First-principles data

Formula & Case & Functional & Remark & log10 k$_f$(200 °C) in s⁻¹ & log10 k$_f$(300 °C) in s⁻¹ & log10 k$_f$(400 °C) in s⁻¹ & log10 of the backward rate constant in site⁻¹ s⁻¹ at 300 °C and unit coverages \\
\hline
reaction Al(hfac)(CH3)* → Al(CH3)* + hfac* on Ru(0001) & hfac: hexafluoroacetylacetonate & harmonic transition-state theory on rev-vdW-DF2 & this method missed its lab check on barriers & 1.2 & 3.4 & 4.9 & 11.0 \\
elementary step Mo(CO)(NO)* + * → Mo(CO)* + NO* on Mo(110) & - & harmonic transition-state theory on r²SCAN+rVV10//rev-vdW-DF2 & the same calculation in rev-vdW-DF2 missed its lab check on barriers; the saddle has no imaginary mode on a rigid slab; an earlier saddle may be higher & 4.0 & 5.5 & 6.6 & 10.0 \\